Simulation summary

Task: estimate the vdW-DF3-opt2 result for Hf4Zr3TiO4 (space group Cm) (remark: doubtful: it includes the strain energy of another functional's geometry).
Answer: ΔH_mix relative to HfTiO (P2/m) and HfZrO (P2/m) 10.30 meV atom⁻¹

Q: What does vdW-DF-cx give for Hf4ZrTi3O4 (space group Cm) (remark: doubtful: it includes the strain energy of another functional's geometry)?
A: The ΔH_mix relative to HfTiO (P2/m) and HfZrO (P2/m) is 11.05 meV atom⁻¹.